First-principles data

Compound & Symmetry & Method & Result & experiment \\
\hline
Ge2 Pt1 Th2 & P6$_{3}$/mmc & r2SCAN & calculated density 10.85 g/cm3; decomposition energy ΔE$_{d}$ (compound minus competing phases) 27 meV atom⁻¹; cohesive energy per atom 6.11 eV atom⁻¹; DOS(E$_{F}$) 0.19 per eV per atom & - \\
rubidium auride & Pm-3m & r2SCAN & calculated density 6.82 g/cm3; decomposition energy ΔE$_{d}$ (compound minus competing phases) 24 meV atom⁻¹; cohesive energy per atom 2.39 eV atom⁻¹ & density = 6.78 g/cm³ (CsCl type) \\
Zr$_{2}$AlC MAX phase & - & r²SCAN+rVV10 & calculated density 5.32 g/cm3; decomposition energy ΔE$_{d}$ (compound minus competing phases) 52 meV atom⁻¹; cohesive energy per atom 6.61 eV atom⁻¹; DOS(E$_{F}$) 0.29 per eV per atom & density = 5.3 g/cm³ (theoretical density from lattice parameters) \\
Br2 Cl2 Mg1 Tl2 & I4/mmm & r²SCAN+rVV10 & calculated density 5.51 g/cm3; decomposition energy ΔE$_{d}$ (compound minus competing phases) 15 meV atom⁻¹; cohesive energy per atom 3.22 eV atom⁻¹ & - \\
La1 Pt1 Si1 & P6$_{3}$/mmc & r2SCAN & calculated density 8.94 g/cm3; cohesive energy per atom 5.98 eV atom⁻¹; DOS(E$_{F}$) 0.812 per eV per atom & - \\
Li5 O9 Si2 Ta1 & P4mm & r2SCAN & calculated density 3.81 g/cm3; decomposition energy ΔE$_{d}$ (compound minus competing phases) 105 meV atom⁻¹; cohesive energy per atom 5.68 eV atom⁻¹ & - \\
N1 O3 P1 Zr1 & Ima2 & r²SCAN+D4 & calculated density 4.72 g/cm3; decomposition energy ΔE$_{d}$ (compound minus competing phases) -22 meV atom⁻¹ & - \\
Al1 Nb1 Ta6 & Pmn2$_{1}$ & r2SCAN & calculated density 13.99 g/cm3; decomposition energy ΔE$_{d}$ (compound minus competing phases) 1 meV atom⁻¹; cohesive energy per atom 7.35 eV atom⁻¹; DOS(E$_{F}$) 0.96 per eV per atom & - \\
Rh4 Sn7 & I4mm & r2SCAN & calculated density 9.22 g/cm3; decomposition energy ΔE$_{d}$ (compound minus competing phases) 118 meV atom⁻¹; cohesive energy per atom 4.36 eV atom⁻¹; DOS(E$_{F}$) 0.40 per eV per atom & - \\
CsPt4Si4 & I4/m & r²SCAN+rVV10 & calculated density 10.16 g/cm3; decomposition energy ΔE$_{d}$ (compound minus competing phases) -26 meV atom⁻¹; cohesive energy per atom 5.60 eV atom⁻¹; DOS(E$_{F}$) 0.13 per eV per atom & - \\
KNa2Bi3 & Pmmm & r²SCAN+rVV10 & calculated density 6.53 g/cm3; decomposition energy ΔE$_{d}$ (compound minus competing phases) 23 meV atom⁻¹; cohesive energy per atom 2.20 eV atom⁻¹; DOS(E$_{F}$) 0.32 per eV per atom & - \\
Cu2 S2 Tl1 & I4/mmm & r2SCAN & calculated density 6.80 g/cm3; decomposition energy ΔE$_{d}$ (compound minus competing phases) -10 meV atom⁻¹; DOS(E$_{F}$) 0.51 per eV per atom & - \\
CaBi & Pm-3m & r2SCAN & calculated density 6.67 g/cm3; decomposition energy ΔE$_{d}$ (compound minus competing phases) 139 meV atom⁻¹; cohesive energy per atom 2.98 eV atom⁻¹; DOS(E$_{F}$) 0.66 per eV per atom & - \\
Bi1 H1 Li2 O3 & Pm & r²SCAN+D4 & calculated density 5.55 g/cm3; decomposition energy ΔE$_{d}$ (compound minus competing phases) 16 meV atom⁻¹ & - \\
Ni2 Ti1 Zn1 & Fm-3m & r2SCAN & calculated density 7.80 g/cm3; decomposition energy ΔE$_{d}$ (compound minus competing phases) -17 meV atom⁻¹; cohesive energy per atom 4.28 eV atom⁻¹; DOS(E$_{F}$) 0.66 per eV per atom & - \\
As2 K1 Pt2 Y1 & P6$_{3}$/mmc & PBEsol & calculated density 8.11 g/cm3; DOS(E$_{F}$) 0.53 per eV per atom & - \\
B4 Be1 Ni4 & Immm & r2SCAN & calculated density 6.62 g/cm3; cohesive energy per atom 5.45 eV atom⁻¹; DOS(E$_{F}$) 0.221 per eV per atom & - \\
AgTe3I & Pmna & r²SCAN+rVV10 & calculated density 6.01 g/cm3; decomposition energy ΔE$_{d}$ (compound minus competing phases) 2 meV atom⁻¹; cohesive energy per atom 2.54 eV atom⁻¹ & - \\
Cl2 In4 Se1 & Cc & r²SCAN+rVV10 & calculated density 5.26 g/cm3; cohesive energy per atom 2.95 eV atom⁻¹ & - \\
Al1 Li1 Si1 & P-6m2 & r2SCAN & calculated density 2.14 g/cm3; cohesive energy per atom 3.30 eV atom⁻¹; DOS(E$_{F}$) 0.272 per eV per atom & - \\
Y$_{3}$PaC$_{2}$H$_{4}$ & P-3m1 & r2SCAN & calculated density 6.39 g/cm3; decomposition energy ΔE$_{d}$ (compound minus competing phases) -17 meV atom⁻¹; cohesive energy per atom 5.06 eV atom⁻¹; DOS(E$_{F}$) 0.27 per eV per atom & - \\
TiN & P63/mmc & r2SCAN & calculated density 5.37 g/cm3; decomposition energy ΔE$_{d}$ (compound minus competing phases) 57 meV atom⁻¹; cohesive energy per atom 6.62 eV atom⁻¹; DOS(E$_{F}$) 0.41 per eV per atom & TiN (Fm-3m): density = 5.43 g/cm³ (theoretical (fully dense) value); TiN (cubic, Fm-3m): cohesive energy = 6.63 eV per atom (atomization energy from thermochemical data at 298 K) \\
Cu1 O1 P1 Th1 & P4/nmm & HSE06 & calculated density 9.07 g/cm3; decomposition energy ΔE$_{d}$ (compound minus competing phases) -55 meV atom⁻¹ & - \\
SrCa2PN & Cc & r2SCAN & calculated density 3.14 g/cm3; cohesive energy per atom 3.98 eV atom⁻¹ & - \\
sodium yttrium sulfide & Fd-3m & r2SCAN & calculated density 3.24 g/cm3; cohesive energy per atom 4.92 eV atom⁻¹ & - \\
Hg1 Li2 Sn1 & F-43m & r2SCAN & calculated density 7.16 g/cm3; decomposition energy ΔE$_{d}$ (compound minus competing phases) 8 meV atom⁻¹; cohesive energy per atom 2.07 eV atom⁻¹; DOS(E$_{F}$) 0.07 per eV per atom & - \\
Cl1 Eu2 H3 & P-3m1 & r2SCAN & calculated density 6.02 g/cm3; decomposition energy ΔE$_{d}$ (compound minus competing phases) 10 meV atom⁻¹; cohesive energy per atom 3.33 eV atom⁻¹ & - \\
K2 Te6 Tl1 & I4/mmm & r²SCAN+rVV10 & calculated density 5.23 g/cm3; decomposition energy ΔE$_{d}$ (compound minus competing phases) 52 meV atom⁻¹; cohesive energy per atom 2.63 eV atom⁻¹; DOS(E$_{F}$) 0.30 per eV per atom & - \\
P4 Pd1 S5 & P4$_{2}$/mnm & r²SCAN+rVV10 & calculated density 2.62 g/cm3; decomposition energy ΔE$_{d}$ (compound minus competing phases) 40 meV atom⁻¹; cohesive energy per atom 3.67 eV atom⁻¹ & - \\
BeF2 & P41212 & r²SCAN+rVV10 & calculated density 2.41 g/cm3; decomposition energy ΔE$_{d}$ (compound minus competing phases) 9 meV atom⁻¹; cohesive energy per atom 5.40 eV atom⁻¹ & BeF2 (amorphous, vitreous): density = 2 g/cm³; BeF2 (phase not stated): cohesive energy = 1502 kJ/mol (atomization energy of the solid, per formula unit) \\
Bi1 Pb2 Te4 Tl1 & C2/m & r²SCAN+rVV10 & calculated density 8.00 g/cm3; decomposition energy ΔE$_{d}$ (compound minus competing phases) 19 meV atom⁻¹; cohesive energy per atom 3.04 eV atom⁻¹ & - \\
Au1 Rb1 Te1 & P-6m2 & r²SCAN+rVV10 & calculated density 6.90 g/cm3; cohesive energy per atom 3.12 eV atom⁻¹; DOS(E$_{F}$) 0.027 per eV per atom & - \\